We ran RPBE on r2SCAN geometries on Li diffusion via vacancies in Al3Ru2 [I4/mmm] (substitutional on the Al site, paired with an Al vacancy, chemical potentials limited by the elemental phases or spontaneous vacancy formation, competing compounds neglected) (remark: the same calculation in r2SCAN missed its lab check; an upper bound; diffusion in real samples may be far faster) and found that its activation energy for diffusion including vacancy formation in the ruthenium-rich limit is 2.63 eV and its activation energy for diffusion including vacancy formation in the aluminum-rich limit is 3.75 eV.
When Au diffusion via vacancies in TiSi [Pnma] (replacing titanium, paired with a titanium vacancy, axes b < c < a, rich limits from the pure elements or spontaneous vacancy formation, competing compounds not considered) is calculated with optB86b-vdW on r2SCAN geometries (remark: the same calculation in r2SCAN missed its lab check; diffusion in real samples may be far faster), the activation energy for diffusion including vacancy formation in the titanium-rich limit is 5.97 eV and the activation energy for diffusion including vacancy formation in the silicon-rich limit is 4.42 eV.